Computed values

Al(CH3CH(CH2)CH3)3 adsorbed on Al/Ni-terminated NiAl(110) precovered with 1.8 (Cp) per nm², supercell area of 1.64 nm² / RPBE//rev-vdW-DF2 (remark: the same calculation in rev-vdW-DF2 missed its lab check on clean surfaces; an adsorbed state may be short-lived; it binds differently on the clean surface) / ΔE_ads relative to the clean surface (positive = weaker adsorption) 0.28 eV
bare Mo(110), reaction Hf(OtBu)4 → Hf(OtBu)3* + OtBu* (Hf(OtBu)4 = tetrakis(tert-butoxo)hafnium), 1.54 nm² cell / optB88-vdW//r2SCAN+rVV10 (remark: r2SCAN+rVV10 missed its lab check on barriers) / surface reaction barrier starting from the adsorbed state 0.39 eV / ΔE_TS (vs. separated reactants) -2.43 eV
ZrO2 (polar orthorhombic, No. 29) doped with Sr and Mo on 3.12% and 3.12% of the cation sites respectively, relaxed lattice parameters and positions (zero stress), one Zr30SrMoO64 SQS, no configurational averaging / r2SCAN+rVV10 / density (ρ) 5.986 g/cm^3 / effective infrared-active mode frequency 291 cm^-1
bare Cu(111) surface, N atom (bonded to 2 C, and to Cu of the surface) of intact adsorbed imidazole, coverage 1.14 × 10¹⁴ cm⁻² / RPBE ΔSCF on r2SCAN+rVV10 geometries (remark: its lab check passed, but had no case like this; the hole is probably overscreened in this small cell) / nitrogen 1s electron binding energy below the Fermi level after calibration against a single experimental peak 399.65 eV
gas-phase reaction GeMe3(NC4H8) → GeMe3 + NC4H8, NC4H8: pyrrolidino / a collision-limit estimate on r2SCAN-D4//PBE0-D3(BJ) (remark: not checked against measurements) / upper-bound log10 k(p→∞) at 200 °C, with k in s⁻¹ -11.5 / upper-bound log10 k(p→∞) at 300 °C, with k in s⁻¹ -6.0 / upper-bound log10 k(p→∞) at 400 °C, with k in s⁻¹ -2.2
bare Ru(0001), N atom (bonded to 2 C and Zr, and to Ru of the surface; one of 3 alike) of intact adsorbed Zr(NMe2)4, coverage 0.99 per nm² / r2SCAN ΔSCF on r2SCAN+rVV10 geometries (remark: its lab check passed, but had no case like this) / nitrogen 1s electron binding energy below the Fermi level after calibration against a single experimental peak 398.61 eV
homolytic cleavage of the S–F bond in gaseous SF / CCSD(T)//ωB97X-D3(BJ) (remark: not checked against measurements) / bond dissociation energy at 0 K 3.55 eV
aqueous cleavage of the Si-F bond of Si(OH)3-F by HO2⁻ (keeping its O-O bond), plus 3 explicit H2O, etchant conc. 1 M, proceeding associatively / ωB97M-V/SMD//B3LYP-D4 (remark: this method missed its lab check) / E_el(reactant complex) − E_el(separated reactants) -92.9 kJ mol⁻¹ / electronic energy of the first transition state (Si-O bond formation) relative to the separated reactants -63.1 kJ mol⁻¹ / adduct-intermediate electronic energy measured from the reactants at infinite separation -97.0 kJ mol⁻¹ / electronic energy ΔE of the second TS (rupture of the Si–F bond) measured from the separated reactants -60.7 kJ mol⁻¹ / electronic energy ΔE of the product complex referenced to the free reactants -84.9 kJ mol⁻¹
monoclinic HfO2, substitutional La impurity at the Hf site adjacent to the H interstitial (La_{Hf}–H_{i}), total magnetic moment 0 μB for q = 0 and 1 μB for q = -1 / HSE06 (remark: one charge is never the lowest (negative U); such energies were too low in their lab check) / vertical photoionisation energy for electron release from charge state -1 1.11 eV
MnP-type NiSi, substitutional P impurity at the Ni site (P_{Ni}) / PBEsol (remark: not checked against measurements) / change in defect formation energy at -1.5% volumetric strain under hydrostatic deformation 132 meV / change in defect formation energy at +1.5% volumetric strain under hydrostatic deformation -131 meV / change in defect formation energy at -2% biaxial strain in the (001) plane -55 meV / ΔE_f at -1% strain under uniaxial stress along [100] -72 meV / ΔE_f at +1% strain under uniaxial stress along [100] 66 meV
an isolated pair of neutral Ne and Ir atoms, lowest electronic state found, spin-unrestricted / scalar-relativistic r2SCAN (remark: spin-contaminated, so the true ground state's may differ) / N_α − N_β at R = 0.9 Å 1
V-substituted 2H-WSe2 (P63/mmc, 3.12% of W replaced, N_V = 5.0×10²⁰ cm⁻³), bulk layered structure, periodically repeated neutral impurities, r2SCAN+rVV10 lattice of the pure host, spin-orbit coupling not included / r2SCAN on r2SCAN+rVV10 geometries (remark: not checked against measurements; the sampled k-points may miss some valleys) / depth of the Fermi level below the VBM (pristine host, same hole density, compensating jellium) 0.257 eV
electron-induced dipolar dissociation of gaseous RuF2(NH2) into F⁻ and RuF(NH2)⁺ / CCSD(T)//ωB97X-D3(BJ) (remark: not checked against measurements; a ground state's spin is unsure) / thermochemical threshold at 0 K 9.23 eV
pristine W(110), reaction [C4H3N]H* + HfCp(NMe2)3 → [C4H3N]Hf(C5H5)(NMe2)2* + HNMe2 (HfCp(NMe2)3 = (cyclopentadienyl)tris(dimethylamido)hafnium) at a full inhibitor layer of pyrrole (bound by pyrrole → C4H4N* + ½ H2; 4.7 per nm²), less one molecule per cell,, surface cell area 1.48 nm² / rev-vdW-DF2//r2SCAN+rVV10 (remark: not checked against measurements; from a constrained structure, not a true saddle) / ΔE_TS (vs. separated reactants) -0.18 eV / surface reaction barrier starting from the adsorbed state 0.79 eV
non-crystalline In-Zn oxide of metal composition In:Zn = 1:3, O atom (neighbours Zn at 1.85 Å (which has 4 O), Zn at 1.86 Å (4 O), In at 2.02 Å (6 O); 3.45 Å from the defect) at an O vacancy (charge +2; the missing O was bonded to 4 Zn; nearest metals Zn at 2.4 Å, Zn at 2.5 Å, Zn at 2.6 Å, Zn at 2.6 Å and Zn at 3.3 Å) / r²SCAN (remark: not checked against measurements; a learned potential made the glass; includes a lasting rearrangement of the glass; without the cell's charged background, about 0.2 eV higher per unit of positive charge; with the core hole its sign may differ) / initial-state O 1s core-level binding energy shift relative to the O average in the defect-free film -0.73 eV / initial-state O 1s core-level binding energy shift relative to the same atom in the defect-free structure -0.99 eV
α-cristobalite SiO2(101) at a single-silanol coverage of 4.9 groups/nm², etch step (*O)2ZrF2 + HF(g) + H2O(g) → (*O)ZrF3···*OH + H2O(g) (HF adding across the Zr-O back bond, with H2O as the proton's relay; once the site has reacted with 1 HF; Zr in place of the reacting Si atom; the site also has a dative bond to *OH), cell area 1.63 nm² / HSE06-D3(BJ)//r2SCAN+rVV10 (remark: not checked against measurements) / reaction energy ΔE_r (free reactants → free products) -0.64 eV / energy of the separated products relative to the separated reactants for the best site found -0.73 eV
amorphous Si3N4 with 4.3×10¹⁴ cm⁻² NH2 and 4.3×10¹⁴ cm⁻² NH, methoxo(methyl)bis(methylcyclopentadienyl)hafnium adsorbed on a full inhibitor layer of acetylacetone (enol) (bound by Hacac + NH2* → C5H7O2* + NH3; 3.4 per nm²), less one molecule per cell,, lateral cell area 1.16 nm², under 10 Pa of gas / transition-state theory on ωB97M-V//r2SCAN+rVV10 (remark: not checked against measurements; one patch of a glass that a learned potential made; the slab has a lower form; with estimated vibrations) / log10 of the equilibrium site occupancy (fraction of sites) by the intact molecule at 250 °C, neglecting reactions -5.3
ZrCl (R-3m), r2SCAN structure / LAK + Boltzmann transport with a constant mean free path (remark: not checked against measurements; without dispersion, so weakly bound layers or chains may lie too far apart; the lattice has imaginary phonons at 295 K in one or more functionals) / orbital MR (B ⊥ I, Bλ = 100 T nm, three-axis average) 1.5 % / orbital MR (B ⊥ I, Bλ = 1000 T nm, three-axis average) 83 % / three-axis-averaged longitudinal orbital magnetoresistance at Bλ = 100 T·nm 0.30 % / three-axis-averaged longitudinal orbital magnetoresistance at Bλ = 1000 T·nm 2.2 %
splitting of the silicon model compound SiF3-SiH3 at the Si-Si bond by the OH⁻ anion in water, plus 3 explicit H2O, etchant conc. 1 M, proceeding associatively / ωB97M-V/C-PCM//B3LYP-D4 (remark: this method missed its lab check) / free energy of the product complex with respect to the isolated reactants at 25 °C -188.7 kJ mol⁻¹
Y/GaS monolayer with one upper-face S monovacancy (one Y atom, no substrate), relaxed adsorption geometry, approach from above / r2SCAN+rVV10 (remark: this method missed its lab check) / out-of-plane position relative to the sheet centre plane 3.18 Å
an O vacancy near the interface of amorphous Al2O3 on amorphous InGa3Zn2O8, 2.3 Å into the amorphous InGa3Zn2O8 from interface 2, total charge +1, reaction: H in the O vacancy → the vacancy + H on a nearby anion / HSE06 + transition-state theory with a kT/h prefactor (remark: one path at one site in one model; the products have a lower arrangement; not checked against measurements) / log10 of the backward rate constant in s⁻¹, including ZPE correction, at 125 °C 5.4 / log10 of the backward rate constant in s⁻¹, including ZPE correction, at 400 °C 8.7
reaction 3 MoCl5(g) + SiCl4(g) + 19/2 H2(g) → Mo3Si(s) + 19 HCl(g) / rev-vdW-DF2 (remark: this method missed its lab check, putting depositions too far uphill) / reaction energy from total electronic energies 3.72 eV / Δ_rG at 200 °C, p_i = 1 bar for every gas -0.07 eV / Δ_rG at 300 °C, p_i = 1 bar for every gas -0.87 eV / Δ_rG at 400 °C, p_i = 1 bar for every gas -1.65 eV
chlorine-on-oxygen substitutional defect in amorphous indium-gallium-zinc oxide (In:Ga:Zn molar ratio of 1:3:2), O site with Ga–O = 1.89 Å and Zn–O = 1.99, 1.99, 2.00 Å before defect formation, E_F = E_CBM, chemical potentials from ½Cl2 and ½O2 / DD-PBE0 (remark: a learned potential made the glass; not checked against measurements; one site in one model; includes a lasting rearrangement of the glass) / E^f (q = +1) 2.54 eV
S divacancy (both sites in one atomic plane) in a puckered SnS monolayer in vacuum / dielectric-dependent range-separated hybrid r2SCAN (remark: the same atoms are lower as another defect; one charge is never the lowest in HSE06 (negative U); such values missed their lab check) / (1+/0) defect level above the top of the valence band 1.25 eV / (1+/0) defect level below the bottom of the conduction band 1.84 eV / CTL (+1/0) w.r.t. vacuum -4.43 eV
Al1 N2 Ti1 (#141), vacancy-mediated Si diffusion, alloy with ordered site occupancy, diffusing atom at a N lattice site, forming a pair with a missing N atom / r²SCAN (remark: not checked against measurements; activation energies built on it missed their lab check) / barrier to long-range 3D migration 3.63 eV / highest saddle-point energy for solute jumps, relative to the most stable solute–vacancy pair 1.29 eV
clean Si(001)-(2×1) surface, reaction SbH3(g) → SbH2* + H* (dissociative adsorption) at the two atoms of one dimer (bare Ge and bare Ge), 2.36 nm² supercell / rev-vdW-DF2//r2SCAN+rVV10 (remark: r2SCAN+rVV10 missed its lab check on barriers; a barrierless path may exist) / barrier height referenced to the adsorbed state 0.67 eV / relative energy of the transition state (zero = separated reactants) -0.10 eV / reverse activation energy 1.65 eV
wurtzite-structure GaN with 4.17% of its cation sites occupied by B, zero stress, single Ga46B2N48 SQS, homogeneous polarization switching via the nonpolar h-BN-like phase / r²SCAN / ½ΔP on switching, c-axis component 135.9 μC cm⁻²
Si2 Ta1 (#181), (10-12) surface plane, outer planes as cut: Ta/Ta/Si/Si at depths of 0.0/0.4/0.5/0.8 Å / RPBE//rev-vdW-DF2 (remark: not checked against measurements; the surface reconstructs far from this termination) / work function φ 3.9 eV; vs experimental value: Si2 Ta1 (P6222): work function 4.71 eV (298 K)
Pca2₁ Hf0.5Zr0.5O2 with 6.25% Si on the cation sites, (001) epitaxial film, -2% biaxial strain, alloy modeled by one Hf15Zr15Si2O64 SQS / r2SCAN+rVV10 / effective coordination number around O 3.1 / d_mean(O), bond length 2.070 Å
gaseous B(CF3)3, name: tris(trifluoromethyl)borane / B2GP-PLYP-D3(BJ)//ωB97X-D3(BJ) (remark: not checked against measurements) / E(neutral) − E(anion) with both at the neutral equilibrium geometry 2.12 eV / electron affinity E(optimized neutral) − E(optimized anion) 2.63 eV / first VDE of the corresponding monoanion 3.16 eV
gas-phase reaction P(tBu)Cl2 → PCl2 + tBu / CCSD(T)//PBE0-D3(BJ) / bond dissociation enthalpy, ΔH_298 276.8 kJ mol⁻¹
unsupported w-GaN(10-10) film (P6_3mc, 7 cation layers), no adsorbates / one-shot HSE06 on r2SCAN+rVV10 orbitals and geometries (remark: not checked against measurements; the k-mesh can miss a band edge) / E_ea relative to the bulk conduction-band edge (mean of both sides) 3.44 eV